Calculated properties

cyclo[CH2CH2CH2CH2CH2CH2] adsorbed on the Si-terminated (112) surface of tetragonal MoSi2 by r2SCAN+rVV10//rev-vdW-DF2 (remark: the same calculation in rev-vdW-DF2 missed its lab check on binding energies) -> harmonic Gibbs free energy of adsorption at 10 Pa and 200 °C 0.65 eV, harmonic Gibbs free energy of adsorption at 10 Pa and 300 °C 0.88 eV, harmonic Gibbs free energy of adsorption at 10 Pa and 400 °C 1.09 eV
WOI3(ads) on Si-terminated WSi2(112), tetragonal phase by rev-vdW-DF2 (remark: this method missed its lab check on binding energies; the surface itself rearranges; some starts fell apart, so it may be short-lived) -> harmonic Gibbs free energy of adsorption at 10 Pa and 200 °C -2.21 eV, harmonic Gibbs free energy of adsorption at 10 Pa and 300 °C -1.89 eV, harmonic Gibbs free energy of adsorption at 10 Pa and 400 °C -1.58 eV
SiH3OC(CF3)(CHC(CF3)(O))* on Cu(111) by optB88-vdW//rev-vdW-DF2 (remark: the same calculation in rev-vdW-DF2 missed its lab check on binding energies) -> harmonic Gibbs free energy of adsorption at 10 Pa and 200 °C 0.47 eV, harmonic Gibbs free energy of adsorption at 10 Pa and 300 °C 0.77 eV, harmonic Gibbs free energy of adsorption at 10 Pa and 400 °C 1.07 eV
HCN adsorbate on the Si/Ti-terminated Ti5Si3(0001) facet by RPBE//rev-vdW-DF2 (remark: the same calculation in rev-vdW-DF2 missed its lab check on binding energies; its magnetic state may differ from rev-vdW-DF2's; the program warned about an electronic state) -> harmonic Gibbs free energy of adsorption at 10 Pa and 200 °C -1.94 eV, harmonic Gibbs free energy of adsorption at 10 Pa and 300 °C -1.68 eV, harmonic Gibbs free energy of adsorption at 10 Pa and 400 °C -1.41 eV
SiCl3OCH(CH3)2 adsorbate on a Si/Ti-terminated (131) slab of C54-type TiSi2 (bulk axes a < b < c) by r2SCAN+rVV10//rev-vdW-DF2 (remark: the same calculation in rev-vdW-DF2 missed its lab check on binding energies) -> harmonic Gibbs free energy of adsorption at 10 Pa and 200 °C 0.12 eV, harmonic Gibbs free energy of adsorption at 10 Pa and 300 °C 0.40 eV, harmonic Gibbs free energy of adsorption at 10 Pa and 400 °C 0.68 eV
Al(CH3)2F on Rh(211) by r2SCAN+rVV10//rev-vdW-DF2 (remark: the same calculation in rev-vdW-DF2 missed its lab check on binding energies; some starts fell apart, so it may be short-lived; the slab's lower magnetic state isn't used) -> harmonic Gibbs free energy of adsorption at 10 Pa and 200 °C -1.46 eV, harmonic Gibbs free energy of adsorption at 10 Pa and 300 °C -1.19 eV, harmonic Gibbs free energy of adsorption at 10 Pa and 400 °C -0.93 eV
AlHI2 on the Al-terminated (100) surface of RuAl by optB88-vdW//rev-vdW-DF2 (remark: the same calculation in rev-vdW-DF2 missed its lab check on binding energies) -> harmonic Gibbs free energy of adsorption at 10 Pa and 200 °C -1.39 eV, harmonic Gibbs free energy of adsorption at 10 Pa and 300 °C -1.11 eV, harmonic Gibbs free energy of adsorption at 10 Pa and 400 °C -0.83 eV
SiH3I adsorbed on Si-terminated Mo3Si(110) by rev-vdW-DF2 (remark: this method missed its lab check on binding energies; some starts fell apart, so it may be short-lived) -> harmonic Gibbs free energy of adsorption at 10 Pa and 200 °C -0.44 eV, harmonic Gibbs free energy of adsorption at 10 Pa and 300 °C -0.18 eV, harmonic Gibbs free energy of adsorption at 10 Pa and 400 °C 0.08 eV
Al(CH3CH(CH2)CH3)2(iPr-amd) adsorbed on Al/Co-terminated CoAl(110), iPr-amd: N,N'-diisopropylacetamidinate by r2SCAN+rVV10//rev-vdW-DF2 (remark: the same calculation in rev-vdW-DF2 missed its lab check on binding energies; the slab's lower magnetic state isn't used) -> harmonic Gibbs free energy of adsorption at 10 Pa and 200 °C -0.18 eV, harmonic Gibbs free energy of adsorption at 10 Pa and 300 °C 0.19 eV, harmonic Gibbs free energy of adsorption at 10 Pa and 400 °C 0.55 eV
SiH3CH2CHCH2 adsorbate on the Co/Si-terminated CoSi(100) facet by RPBE//rev-vdW-DF2 (remark: the same calculation in rev-vdW-DF2 missed its lab check on binding energies; some starts fell apart, so it may be short-lived) -> harmonic Gibbs free energy of adsorption at 10 Pa and 200 °C 0.41 eV, harmonic Gibbs free energy of adsorption at 10 Pa and 300 °C 0.70 eV, harmonic Gibbs free energy of adsorption at 10 Pa and 400 °C 0.99 eV
Mo((CH3)3CN)2Cl2 adsorbed on Mo(110) by rev-vdW-DF2 (remark: this method missed its lab check on binding energies; some starts fell apart, so it may be short-lived) -> harmonic Gibbs free energy of adsorption at 10 Pa and 200 °C -4.00 eV, harmonic Gibbs free energy of adsorption at 10 Pa and 300 °C -3.67 eV, harmonic Gibbs free energy of adsorption at 10 Pa and 400 °C -3.34 eV
CH3Cl adsorbed on N/Ti-terminated TiN(100) by optB88-vdW//rev-vdW-DF2 (remark: the same calculation in rev-vdW-DF2 missed its lab check on binding energies) -> harmonic Gibbs free energy of adsorption at 10 Pa and 200 °C 0.55 eV, harmonic Gibbs free energy of adsorption at 10 Pa and 300 °C 0.77 eV, harmonic Gibbs free energy of adsorption at 10 Pa and 400 °C 0.98 eV
Si3H8 adsorbed on Si-terminated IrSi(011) (axes b < a < c) by rev-vdW-DF2 (remark: this method missed its lab check on binding energies; some starts fell apart, so it may be short-lived) -> harmonic Gibbs free energy of adsorption at 10 Pa and 200 °C 0.64 eV, harmonic Gibbs free energy of adsorption at 10 Pa and 300 °C 0.90 eV, harmonic Gibbs free energy of adsorption at 10 Pa and 400 °C 1.15 eV
CF2O on W(110) by rev-vdW-DF2 (remark: this method missed its lab check on binding energies; some starts fell apart, so it may be short-lived) -> harmonic Gibbs free energy of adsorption at 10 Pa and 200 °C -0.10 eV, harmonic Gibbs free energy of adsorption at 10 Pa and 300 °C 0.15 eV, harmonic Gibbs free energy of adsorption at 10 Pa and 400 °C 0.40 eV
CoF2 adsorbed on Co(0001) by RPBE//rev-vdW-DF2 (remark: the same calculation in rev-vdW-DF2 missed its lab check on binding energies) -> harmonic Gibbs free energy of adsorption at 10 Pa and 200 °C -0.43 eV, harmonic Gibbs free energy of adsorption at 10 Pa and 300 °C -0.17 eV, harmonic Gibbs free energy of adsorption at 10 Pa and 400 °C 0.09 eV
SiF2 adsorbed on Ni-terminated δ-Ni2Si(100) (axes b < a < c) by r2SCAN+rVV10//rev-vdW-DF2 (remark: the same calculation in rev-vdW-DF2 missed its lab check on binding energies) -> harmonic Gibbs free energy of adsorption at 10 Pa and 200 °C -1.46 eV, harmonic Gibbs free energy of adsorption at 10 Pa and 300 °C -1.21 eV, harmonic Gibbs free energy of adsorption at 10 Pa and 400 °C -0.96 eV
C2H2 adsorbed on Al-terminated θ-CuAl2(001) by optB88-vdW//rev-vdW-DF2 (remark: the same calculation in rev-vdW-DF2 missed its lab check on binding energies) -> harmonic Gibbs free energy of adsorption at 10 Pa and 200 °C -1.02 eV, harmonic Gibbs free energy of adsorption at 10 Pa and 300 °C -0.77 eV, harmonic Gibbs free energy of adsorption at 10 Pa and 400 °C -0.52 eV
HCHO adsorbed on RhSi(011) (MnP type, b < a < c setting) with Si termination by rev-vdW-DF2 (remark: this method missed its lab check on binding energies) -> harmonic Gibbs free energy of adsorption at 10 Pa and 200 °C -0.31 eV, harmonic Gibbs free energy of adsorption at 10 Pa and 300 °C -0.05 eV, harmonic Gibbs free energy of adsorption at 10 Pa and 400 °C 0.21 eV
SiCl3OC(CH3)(CHC(CH3)(O)) adsorption on Ni/Si-terminated NiSi(111) by optB88-vdW//rev-vdW-DF2 (remark: the same calculation in rev-vdW-DF2 missed its lab check on binding energies; a lower, chelated state may have been missed) -> harmonic Gibbs free energy of adsorption at 10 Pa and 200 °C -0.79 eV, harmonic Gibbs free energy of adsorption at 10 Pa and 300 °C -0.48 eV, harmonic Gibbs free energy of adsorption at 10 Pa and 400 °C -0.17 eV
Al(N(CH3)2)2(Me-amd) adsorbate on the (Al,Ni)-terminated NiAl(110) slab, Me-amd: N,N'-dimethylacetamidinate by r2SCAN+rVV10//rev-vdW-DF2 (remark: the same calculation in rev-vdW-DF2 missed its lab check on binding energies) -> harmonic Gibbs free energy of adsorption at 10 Pa and 200 °C -0.58 eV, harmonic Gibbs free energy of adsorption at 10 Pa and 300 °C -0.18 eV, harmonic Gibbs free energy of adsorption at 10 Pa and 400 °C 0.21 eV
SiH4 on Ni(111) by RPBE//rev-vdW-DF2 (remark: the same calculation in rev-vdW-DF2 missed its lab check on binding energies; some starts fell apart, so it may be short-lived) -> harmonic Gibbs free energy of adsorption at 10 Pa and 200 °C -0.04 eV, harmonic Gibbs free energy of adsorption at 10 Pa and 300 °C 0.17 eV, harmonic Gibbs free energy of adsorption at 10 Pa and 400 °C 0.38 eV
Al(N(CH3)2)2(acac) adsorbed on Al/Sc-terminated Al3Sc(111), acac: acetylacetonate by r2SCAN+rVV10//rev-vdW-DF2 (remark: the same calculation in rev-vdW-DF2 missed its lab check on binding energies) -> harmonic Gibbs free energy of adsorption at 10 Pa and 200 °C -0.58 eV, harmonic Gibbs free energy of adsorption at 10 Pa and 300 °C -0.24 eV, harmonic Gibbs free energy of adsorption at 10 Pa and 400 °C 0.10 eV
AlH(CH3)2 on the Al-terminated (110) surface of Al3Ti by r2SCAN+rVV10//rev-vdW-DF2 (remark: the same calculation in rev-vdW-DF2 missed its lab check on binding energies; some starts fell apart, so it may be short-lived) -> harmonic Gibbs free energy of adsorption at 10 Pa and 200 °C -0.34 eV, harmonic Gibbs free energy of adsorption at 10 Pa and 300 °C -0.06 eV, harmonic Gibbs free energy of adsorption at 10 Pa and 400 °C 0.21 eV
RuCl4 adsorbed on Ru/Si-terminated CsCl-type RuSi(110) by optB88-vdW//rev-vdW-DF2 (remark: the same calculation in rev-vdW-DF2 missed its lab check on binding energies) -> harmonic Gibbs free energy of adsorption at 10 Pa and 200 °C -2.82 eV, harmonic Gibbs free energy of adsorption at 10 Pa and 300 °C -2.54 eV, harmonic Gibbs free energy of adsorption at 10 Pa and 400 °C -2.25 eV